Simulation summary

formula & symmetry & theory & calculated energy band gap [eV] \\
\hline
Cu3MoTe4 & P-43m & HSE & 0.00 \\